clean Ru(0001) surface, surface Ru atom (bonded to 9 Ru, and to F of the adsorbate; level with the adsorbate-free surface's top heavy atom; one of 8 alike) beside the adsorbed product of the step WF5* → WF4* + F* (earlier: WF6 dissociates at its bond to F), surface concentration Γ = 0.99 nm⁻² by PBEsol ΔSCF on r2SCAN+rVV10 geometries (remark: its lab check passed, but had no case like this; the product may have lower forms) => Fermi-referenced Ru 3d5/2 XPS binding energy calibrated to a single measured peak 279.77 eV, EB(Ru 3d5/2) − EB(substrate Ru 3d5/2) -0.22 eV